First-principles data

monoclinic ZnBe2S3 [Cc, monoclinic] by r2SCAN+rVV10 -> computed least direct gap 4.43 eV
cubic aluminum trifluoride (AlF3) [Fd-3m, cubic] by HSE06 -> computed least direct gap 10.77 eV; vs observed: AlF3 (R-3c): band gap = 11.0 eV (approximate value)